Ga replacing Si near the interface of an amorphous SiO2 layer on amorphous InGaZnO4, 1.0 Å into the amorphous SiO2 from interface 2, at a site bonded to 4 O / TASK (remark: one site in one model; involves a charge at which the stack's own anions bond to each other; the same calculation in HSE06 missed its lab check) / defect effective U parameter centered on charge state 0 -0.68 eV
corundum (aluminum oxide), Pt substitutional on Al (PtAl), charge 0, spin 1/2, about C1 symmetry, nucleus: O with 3 Al at 1.81 to 1.96 Å and 1 Pt at 2.19 Å, 2.19 Å from the atom with the most spin / HSE06 / ¹⁷O isotropic hyperfine coupling constant -96.6 MHz / ¹⁷O anisotropic hfi parameter (A∥ − a)/2 -26.9 MHz / ¹⁷O NQCC 2.30 MHz / EFG asymmetry parameter η 0.41 / atomic spin population (Voronoi partitioning) 0.155 electrons / spin-up minus spin-down s occupation in the atom's PAW sphere 0.012 electrons
hydroxylated hexagonal La2O3(0001) at a coverage of 10.0 OH per nm², band of the bend of OH bonded to three La (the higher in wavenumber of 2 such; one mode per cell) at the reacting site before the step O-H* + SiMe3(NMe2) → O-SiMe3* + HNMe2, 1.2 nm² cell / PBEsol (remark: not checked against measurements; one of several forms of this termination) / infrared intensity per cell for polarization perpendicular to the surface 0.5 km/mol
pristine Rh(111), ordered monolayer of the phosphonic acid C18H39O3P (R-PO(OH)2 → RPO3H* + ½ H2, R = octadecyl), 3.22 molecules per nm², 1 per cell / r2SCAN+rVV10 on rev-vdW-DF2 geometries (remark: this kind of calculation missed its lab check; such changes were mostly too negative) / WF shift vs. uncoated substrate -1.58 eV
Si_Pd in a-Pd80Si20, mean over sites / r2SCAN (remark: a learned potential made the glass) / QTAIM charge of Si 0.94 e / V_Bader(Si) 10.6 Å3 / atomic magnetic moment of Si 0 μ_B / nearest-neighbor distance of Si 2.35 Å
amorphous InGaZnO4 with 6.9 OH per nm², band of the In-O stretch of O bonded to Ga, In and Sn (mixed with the Sn-O stretch of O bonded to Ga, In and Sn; one mode per cell) at the reacting site before the step O-SnMe3* + H2O → O-SnMe2(OH)* + CH4 (earlier: SnMe4 binds at O-H and loses Me as CH4), 1.2 nm² cell / r2SCAN+rVV10 (remark: one small patch, and a learned potential made the glass) / mean bond distance of the stretching bonds 2.152 Å / longitudinal interatomic force constant (Cartesian IFC) of the bond 5.5 eV/Å² / relative weight of the specified vibration in the band 30 %
pristine Ir(111), ordered monolayer of the phosphonic acid C6H7O3P (R-PO(OH)2 → RPO3H* + ½ H2, R = phenyl), 5.24 molecules per nm², 2 per cell / r2SCAN+rVV10 on rev-vdW-DF2 geometries (remark: this kind of calculation missed its lab check; such changes were mostly too negative) / WF shift vs. uncoated substrate -3.19 eV
Sn–O bond cleavage in Sn(CH3)(OH)2-OSn(OH)2CH3 (tin-oxo photoresist cluster model) by HCl in aqueous solution, 3 further explicit waters, etchant at 1 mol/L, its parts already together, a path on which the metal first binds the new group / ωB97M-V/C-PCM//B3LYP-D4 (remark: this method missed its lab check; includes the metal's uptake of water; the metal may hold too few waters; forms with a further bridge, which can be much lower, were left out) / Gibbs energy change ΔG for forming the prereaction complex from the separated reactants at 25 °C -67.3 kJ/mol / ΔG_TS1 relative to the sum of the isolated reactants (Sn–Cl bond making, T = 25 °C) -51.6 kJ/mol